Calculated properties

cubic Ba2HfNbO6 (space group Fm-3m), +2% (111) biaxial strain by r2SCAN → calculated band gap 0.00 eV